When InScY4N6 in #6 is calculated with DFT-HSE06, the mean distance from Sc to its 6 nearest neighbours is 2.335 Å and the mean distance from Y to its 6 nearest neighbours is 2.400 Å.
We ran BEEF-vdW on BiSbSe3 in Pmn21 and found that its hole mass (harmonic mean over directions) is 0.658 m_e and its energy of mixing from Sb2Se3 and Bi2Se3 in the Pnma structure is 4.441 meV/atom.
When IrCuAl2 in Fm-3m is calculated with MACE-MPA-0 (machine-learned potential), the shear modulus (Hill average) is 40.80 GPa, the Young's modulus (Hill average) is 114.2 GPa, the elastic constant C11 is 202.3 GPa, the elastic constant C12 is 182.8 GPa, the elastic constant C44 is 94.26 GPa and the Poisson's ratio (Hill average) is 0.399.
When SrO2 in Immm (+1% uniaxial strain along [100]) is calculated with DFT-r2SCAN, the energy relative to the unstrained cell is 0.375 meV/atom and the uniaxial stress, positive in tension is 0.852 GPa.
When Cr3WSb8 in P422 (-3.6% biaxial strain in the (110) plane) is calculated with DFT-r2SCAN, the strain normal to the (110) plane is 2.467 %.
We ran DFT (LDA) on scheelite-type calcium molybdate and found that its mean electronic relative permittivity is 4.045, its long-wavelength refractive index (mean over directions) is 2.011 and its birefringence (extraordinary less ordinary index) is 0.007. Measurements on it find a refractive index of 1.974 (powellite, tetragonal, at 589 nm) and a size of the birefringence of 0.011 (powellite, at 589 nm).
When Al4RhCu3 in #229 is calculated with DFT-PBEsol, the volume is 12.9 Å³ per atom.
When Bi2In3 in #164 is calculated with MACE-MPA-0 (machine-learned potential), the formation energy is 0.01 eV per atom.
We ran optB88-vdW on zinc telluride (ZnTe) (+4.5% shear, axes [001] and [110]) and found that its energy relative to the unstrained cell is 4.882 meV/atom and its shear stress is 1.184 GPa.
When Sr4GeSI2 in #10 is calculated with PET-OMat-S (machine-learned potential), the shear modulus (Hill average) is 13.80 GPa, the Young's modulus (Hill average) is 34.63 GPa, the Poisson's ratio (Hill average) is 0.254, the longitudinal speed of sound in a polycrystal is 3.210 km/s, the transverse speed of sound in a polycrystal is 1.842 km/s and the elastic Debye temperature is 184.2 K.
We ran DFT-PBEsol on ZnCuTiMg in #216 (at 15 gigapascals) and found that its density of states within about 0.2 eV of the Fermi level is 0.481 states/eV per atom and its mean Fermi velocity is 4.422 10⁵ m/s.
We ran DFT-HSE06 on AgScTe2 in #113 and found that its formation energy is -0.97 eV per atom.
When Ba2SnS3 in C2/c is calculated with DFT-PBEsol, the formation energy is -1.58 eV per atom.
When BeMg3S4 in #166 is calculated with DFT-r2SCAN, the mean electron effective mass is 0.39 electron masses.
When zinc silicon nitride (ZnSiN2) in #122 is calculated with DFT-HSE06, the elastic Debye temperature is 777.9 K.
We ran r2SCAN+D3(BJ) on Al3Ag5 in #123 and found that its density of states within about 0.2 eV of the Fermi level is 0.249 states/eV per atom.
When Mo2MgSi2 in #127 is calculated with SOGGA, the density of states within about 0.2 eV of the Fermi level is 0.229 states/eV per atom.
We ran PET-MAD-S 1.6 (machine-learned potential) on In2Ga3P4Sb in #44 and found that its bulk modulus is 66 GPa.
When CaSiGeO5 in #15 is calculated with DFT-HSE06, the calculated band gap is 5.72 eV.
We ran BEEF-vdW on zirconium disulfide (ZrS2) in #186 (-1.5% equibiaxial strain in (0001)) and found that its lowest optical phonon at the zone centre (negative if imaginary) is 14.38 cm⁻¹.
When Cu2SrTe2 in #139 (under uniaxial strain of +2.4% in the [100] direction) is calculated with HSE12s+SOC, the volume is 25.4 Å³ per atom.
When V2SnBaO8 in #164 is calculated with PET-OMat-S (machine-learned potential), the bulk modulus is 63 GPa.
When SrZnGa in Imm2 is calculated with DFT-HSE06, the calculated band gap is 0.00 eV.
When K2YRuO6 in Fm-3m is calculated with PET-OMAD-S (machine-learned potential), the volume is 13.7 Å³ per atom.
When Ga3Ca in #221 is calculated with HSEsol, the calculated band gap is 0.00 eV.
When Hf3S4Se2 in #157 is calculated with HSE06+D3, the lattice constant a is 6.327 Å, the lattice constant c is 6.147 Å, the density is 6.402 g/cm³, the mean distance to the nearest neighbour is 2.558 Å and the mean distance from Hf to its 6 nearest neighbours is 2.574 Å.
When AuAg2Na3F6 in #12 is calculated with r2SCAN+D3(BJ)-ATM, the volume is 14.6 Å³ per atom.
We ran DFT-r2SCAN on Ru5GeSi4 in #123 and found that its lattice constant a is 2.929 Å, its lattice constant c is 14.69 Å, its density is 9.093 g/cm³ and its mean distance to the nearest neighbour is 2.529 Å.
We ran PET-MAD-S 1.6 (machine-learned potential) on Cd8SeTe7 in P-42m and found that its formation energy is -0.60 eV per atom.
We ran DFT (LDA) on Au7Zn in Fm-3m and found that its density of states within about 0.2 eV of the Fermi level is 0.324 states/eV per atom.
We ran HSE06+D3(BJ) on copper aluminum diselenide (CuAlSe2) in #84 (remark: doubtful: it includes the strain energy of another functional's geometry) and found that its formation energy is -0.59 eV per atom.
When AlScN2 in #166 (at 2.5 gigapascals) is calculated with DFT-r2SCAN (remark: without LO-TO splitting), the highest zone-center phonon frequency is 711 cm⁻¹.